DFT results

Crystal, Symmetry, System, Functional, Remark, Result
wurtzite BeO, P63mc, "vacancy of O next to a vacancy of O, in its lowest form at each charge", DFT (r2SCAN), not checked against measurements, "minimum eigenvalue of the elastic dipole tensor P(q = +2), electron chemical potential at the VBM (positive for a defect that expands the host) 0.7 eV; elastic dipole tensor, middle principal component, q = +2, E_F at VBM, positive if the defect expands the lattice 1.9 eV; largest elastic dipole eigenvalue at charge +2, Fermi energy at the valence-band maximum (positive if the lattice expands) 11.9 eV"
monoclinic gallium oxide, -, "Zn-on-Ga substitution (Zn_{Ga}), in its lowest form at each charge", HSEsol, the supercell may bias an open shell's anisotropy; not checked against measurements, "lowest principal elastic dipole moment at charge 0 (positive sign: defect expands the lattice) 3.2 eV; middle principal value of the elastic dipole tensor P_ij at q = 0 (positive = expands the crystal) 4.2 eV; P_1 in the 0 charge state (elastic dipole principal values ordered P_1 ≥ P_2 ≥ P_3, positive for dilatation of the crystal) 4.4 eV"
aluminum nitride (AlN), -, "O–B complex (O_{N}–B_{Al}), in its lowest form at each charge", DFT (r2SCAN), not checked against measurements, "minimum eigenvalue of the elastic dipole tensor P(q = -1), electron chemical potential at the VBM (positive for a defect that expands the host) -11.1 eV; elastic dipole tensor, middle principal component, q = -1, E_F at VBM, positive if the defect expands the lattice -7.8 eV; largest elastic dipole eigenvalue at charge -1, Fermi energy at the valence-band maximum (positive if the lattice expands) 8.2 eV"
ferroelectric orthorhombic hafnium oxide, -, "Mg-on-Hf substitution (Mg_{Hf}), in its lowest form at each charge", DD-r²SCAN, not checked against measurements, "minimum eigenvalue of the elastic dipole tensor P(q = -2), electron chemical potential at the VBM (positive for a defect that expands the host) -0.4 eV; elastic dipole tensor, middle principal component, q = -2, E_F at VBM, positive if the defect expands the lattice 4.9 eV; largest elastic dipole eigenvalue at charge -2, Fermi energy at the valence-band maximum (positive if the lattice expands) 6.8 eV"
β-silicon nitride, P63/m, "Sc-on-Si substitution (Sc_{Si}), in its lowest form at each charge", DFT (r2SCAN), not checked against measurements, "minimum eigenvalue of the elastic dipole tensor P(q = -1), electron chemical potential at the VBM (positive for a defect that expands the host) 13.3 eV; elastic dipole tensor, middle principal component, q = -1, E_F at VBM, positive if the defect expands the lattice 20.8 eV; largest elastic dipole eigenvalue at charge -1, Fermi energy at the valence-band maximum (positive if the lattice expands) 24.1 eV"
c-indium oxide, -, "C–C complex (C_{O}–C_{O}), in its lowest form at each charge", hybrid DFT (HSE06), not checked against measurements, "minimum eigenvalue of the elastic dipole tensor P(q = +2), electron chemical potential at the VBM (positive for a defect that expands the host) 5.6 eV; elastic dipole tensor, middle principal component, q = +2, E_F at VBM, positive if the defect expands the lattice 12.1 eV; largest elastic dipole eigenvalue at charge +2, Fermi energy at the valence-band maximum (positive if the lattice expands) 16.7 eV"
α-quartz silica, P3221, "H–F complex (H_{i}–F_{O}), in its lowest form at each charge", DD-r²SCAN, not checked against measurements, "lowest principal elastic dipole moment at charge 0 (positive sign: defect expands the lattice) 2.8 eV; middle principal value of the elastic dipole tensor P_ij at q = 0 (positive = expands the crystal) 6.3 eV; P_1 in the 0 charge state (elastic dipole principal values ordered P_1 ≥ P_2 ≥ P_3, positive for dilatation of the crystal) 9.2 eV"
anatase TiO2, I41/amd, "W on Ti's site next to a vacancy of Ti, in the lowest form on its migration path", hybrid DFT (HSE06), not checked against measurements, "minimum eigenvalue of the elastic dipole tensor P(q = -2), electron chemical potential at the VBM (positive for a defect that expands the host) -0.1 eV; elastic dipole tensor, middle principal component, q = -2, E_F at VBM, positive if the defect expands the lattice 11.4 eV; largest elastic dipole eigenvalue at charge -2, Fermi energy at the valence-band maximum (positive if the lattice expands) 15.4 eV"